Simulation summary

DFT (PBE) gives Dy<sub>3</sub>Cu<sub>4</sub>Ge<sub>4</sub> (Immm, #71) an E<sub>f</sub> of -0.6 eV atom⁻¹.
r²SCAN+rVV10 gives MgMn<sub>4</sub>Te<sub>5</sub> (P6<sub>3</sub>/mmc, #194) a volume of 25 Å3/atom.
r2SCAN meta-GGA gives Na<sub>2</sub>MnBr<sub>2</sub>Cl<sub>2</sub> (Cmmm, #65) a ρ<sub>calc</sub> of 3.05 g/cm^3, a ΔE vs. competing phases of -2 meV/atom and a cohesive energy E<sub>c</sub> of 3.25 eV atom⁻¹.
r2SCAN meta-GGA gives KMgFeTe3 (Cmcm) a volume of 32 Å3/atom.
r2SCAN meta-GGA gives V<sub>3</sub>NiH<sub>8</sub> (Pm-3m, #221) a maximum atomic magnetic moment μ<sub>max</sub> of 1.33 μB, a magnetic polarization J of 0.26 T, a magnitude of the spin polarization at the Fermi level of 29 % and a min(E<sub>non</sub>-FM) − E<sub>FM</sub> of -192 meV per magnetic atom.
DFT (PBE) predicts that alpha-Ga<sub>4</sub>GeO<sub>8</sub> (C2/m, #12) has an E<sub>f</sub> of -1.8 eV atom⁻¹.
r2SCAN meta-GGA predicts that Sr<sub>3</sub>MoO<sub>6</sub> (P-1, #2) has a theoretical bandgap of 2.4 eV.
r2SCAN meta-GGA gives HfTaAs (Pnma, #62) a volume of 18 Å3/atom.
r²SCAN+rVV10 predicts that Ba3Mn9Sb2As6 (I4mm) has a maximum atomic magnetic moment μ<sub>max</sub> of 4.24 μB, a magnetic polarization J of 0.13 T, a magnitude of the spin polarization at the Fermi level of 32 % and a min(E<sub>non</sub>-FM) − E<sub>FM</sub> of -339 meV per magnetic atom.
r2SCAN meta-GGA predicts that TiAg (P4/mmm, #123) has a ρ<sub>calc</sub> of 7.57 g/cm^3, a ΔE vs. competing phases of 126 meV/atom, a cohesive energy E<sub>c</sub> of 3.71 eV atom⁻¹ and an electronic density of states at the Fermi level N(E<sub>F</sub>) of 0.71 per eV per atom.
DFT (PBE) predicts that ScPt<sub>2</sub>B (P6<sub>2</sub>22, #180) has a volume of 15 Å3/atom.
r2SCAN meta-GGA gives BaBe<sub>2</sub>N<sub>2</sub> (I4/mcm, #140) a modulus of elasticity in shear of 64 GPa and an E-modulus of 159 GPa.
r2SCAN meta-GGA gives ZrCoRhSn (F-43m, #216) a volume of 16 Å3/atom.
r2SCAN meta-GGA predicts that Ce<sub>2</sub>ZrO<sub>6</sub> (P2<sub>1</sub>/m, #11) has a bulk modulus B of 169 GPa.
r²SCAN+U predicts that Sr2FeO3F (P4/nmm) has a ρ<sub>calc</sub> of 5.04 g/cm^3 and a ΔE vs. competing phases of 3 meV/atom.
r2SCAN meta-GGA gives Y<sub>6</sub>Co<sub>2</sub>Sn (Immm, #71) a magnetic moment per atom of 0.0 μB per atom.